monoclinic hafnia [P2_1/c, monoclinic], Ta substituting for Hf neighboring Al substituting for Hf (Ta_{Hf}–Al_{Hf}), charge +1, spin 1/2, about C1 symmetry, nucleus: Ta with 7 O at 1.95 to 2.24 Å, part of the defect, 4.04 Å from the atom with the most spin; DD-PBE0 on HSE06 geometries (remark: transition-metal guests' couplings missed their lab check; a lower, rearranged state exists; the isotropic part lacks core polarization); axial ¹⁸¹Ta hyperfine coupling b (A∥ = a + 2b): 0.28 MHz
ordered Hf0.5Zr0.5O2 [Pc, monoclinic], Ta substituting for Hf neighboring Sc substituting for Hf (Ta_{Hf}–Sc_{Hf}), polar orthorhombic phase, Hf and Zr in alternate (001) planes, charge +1, spin 1/2, about C1 symmetry, nucleus: Ta with 7 O at 1.92 to 2.24 Å, part of the defect, 4.35 Å from the atom with the most spin; r²SCAN on HSE06 geometries (remark: transition-metal guests' couplings missed their lab check; the isotropic part lacks core polarization; in a test radical the isotropic part was over 25% off the all-electron value); axial ¹⁸¹Ta hyperfine coupling b (A∥ = a + 2b): 0.89 MHz